HSE06+D3 predicts that LiInI₂ (space group I4̄2d) has a formation energy of -0.9 eV per atom.

PBEsol gives a (0 1 0)-oriented surface of Ag₂Cd₂AlV₃O₁₂ (space group Cc) a surface energy of 0.5 J/m².

r2SCAN predicts that a (3 3 1)-oriented surface of Mn₂CrAl (space group Fm3̄m) has a surface energy of 1.8 J/m².

r2SCAN predicts that Rb₃Bi₂V₃O₁₂ (space group C2/c) has a formation energy of -2.3 eV per atom.

r²SCAN+U+rVV10 gives Sr₄CuO₂(O₂)₃ (space group Cc) a calculated band gap of 1.9 eV.

r2SCAN gives Hf₂SiAs₃ (space group P4̄m2) a bulk modulus of 124 GPa.

r2SCAN gives NaSr₃Pb₃Cl₁₃ (space group R3) a density of 3.88 g/cm³, an energy above competing phases of 33 meV/atom and a cohesive energy of 3.68 eV/atom.

r2SCAN predicts that CoIr₄ (space group I4/m) has a mean energy of a set of vacancies of 1.98 eV.

r2SCAN gives K₂ZnS₂ (space group Ibam) a net magnetic moment of 0.0 μB per atom.

r2SCAN gives W₂TeSe₃ (space group P6₃/mmc) a shear modulus of 25 GPa and a Young's modulus of 60 GPa.

r2SCAN gives a (1 0 1)-oriented surface of Hf₃Sn₂O₈ (space group P2₁/c) (remark: perhaps lowered by a distortion) a surface energy of 1.2 J/m².

r2SCAN gives Si₂AsPCl₂ (space group P3) a bulk modulus of 9 GPa.

r2SCAN gives Zn₁₅Hf₁₆OsO₄₈ (space group P1) a bulk modulus of 185 GPa.

r²SCAN+rVV10 gives In₂TeO₆ (space group P321) a density of 6.82 g/cm³ and a cohesive energy of 4.42 eV/atom.

the study of a defect in HSE06 (with r²SCAN's lattice and size correction) gives Hᵢ in chalcopyrite CuGaTe₂ a defect's donor level by HSE06, below the conduction-band bottom of 0.77 eV, a defect's acceptor level by HSE06, above the valence-band top of 0.65 eV, a defect's deepest level by HSE06, from the nearer band edge of 0.65 eV and a formation energy of interstitial H⁺ at the valence-band top, from H2 gas, by HSE06 of 1.47 eV.

r2SCAN gives Ag₈In₈AsTe₇S₇At (space group P1) a calculated least direct gap of 0.59 eV.